DFT results

Formula; Space group; System; Method; Remark; Result
tetragonal ScRhPtIn(100) surface; I-4m2, No. 119; slab thickness = 12.8 Å; HSE12s; -; N(E) within ~0.2 eV of EF 0.359 states/eV per atom
monoclinic Sn5Se5S(100) surface; C2/m, No. 12; slab thickness = 12.2 Å; PBEsol; -; N(E) within ~0.2 eV of EF 0.576 states/eV per atom
hexagonal ZrNbW2N4(11-20) surface; P-6m2, No. 187; slab thickness = 5.9 Å; r2SCAN; -; N(E) within ~0.2 eV of EF 0.545 states/eV per atom
tetragonal Pt4Cu5(001) surface; I4/mmm, No. 139; slab thickness = 3.8 Å; r2SCAN; -; N(E) within ~0.2 eV of EF 0.896 states/eV per atom
tetragonal Rb2CoF4(001) surface; I4/mmm, No. 139; slab thickness = 20.5 Å; PBEsol; -; "N(E) within ~0.2 eV of EF 0.753 states/eV per atom; electron spin polarization in an energy window around EF -100 %; maximum local spin moment 2.615 μ_B"
tetragonal Sc3RhAu2(110) surface; P4/mmm, No. 123; slab thickness = 9.3 Å; r2SCAN+SOC; doubtful; N(E) within ~0.2 eV of EF 0.650 states/eV per atom
orthorhombic CuPtSb(010) surface; Cmce, No. 64; slab thickness = 12.0 Å; r2SCAN; -; N(E) within ~0.2 eV of EF 0.496 states/eV per atom
SrPdZnGa2; I-4m2; -; HISS; -; N(E) within ~0.2 eV of EF 0.422 states/eV per atom